| Crystal | Space group | System | Functional | Remark | Result |
|---|---|---|---|---|---|
| Ga4N3P | Cm | - | r2SCAN | without LO-TO splitting | highest optical phonon frequency at Γ 603 cm-1 |
| Cd5SSe3Te | No. 160 | uniaxially strained by +2.4% along [11-20], zero transverse strain | r2SCAN | - | min. optical phonon freq. at Γ (imag. as negative) 23.00 cm-1 |